DFT results

Task: estimate the r2SCAN+SOC result for Zr2InN in P63/mmc (+0.75% uniaxial strain along [0001]).
Answer: calculated bandgap energy 0.00 eV

Q: What does rigid-ion Morse (force field) give for ZnSiO3 (zinc metasilicate) in Amm2 (remark: without LO-TO splitting)?
A: The maximum zone-center phonon frequency (no LO-TO splitting) is 961 cm-1.

Q: What does r2SCAN+rVV10 give for W2Mo2Te5Se3 in Pm?
A: The calculated bandgap energy is 0.90 eV.

Q: What does DFT (PBEsol) give for K2SeCl4 in I4/mmm?
A: The calculated E_g (direct) is 2.198 eV.

Q: What does DD-r2SCANH give for scandium rubidium oxide (ScRbO2) in P63/mmc?
A: The calculated E_g (direct) is 3.842 eV.

Q: What does DFT (PBEsol) give for barium strontium platinum iodide (Ba3SrPt2I2) in Pm?
A: The electronic density of states near the Fermi level (within about 0.4 eV) is 0.470 states/eV per atom, the Hill-averaged shear modulus G_H is 13.65 GPa, the E_VRH is 35.63 GPa, the highest phonon frequency at q = 0 for the cell used in the calculation is 125.7 cm-1, the enthalpy of mixing ΔH_mix from the P21/m end members Sr2PtI and Ba2PtI is -3.712 meV per atom and the Poisson's ratio (Voigt–Reuss–Hill average) is 0.305.

Q: What does HSE06 hybrid DFT give for Al3NP2 in Imm2?
A: The calculated bandgap energy is 1.04 eV.

Q: What does PET-MAD-S 1.6 (machine-learned potential) give for Cd3Al3SbAs2Se3 in Cm?
A: The enthalpy of formation is -0.63 eV atom⁻¹.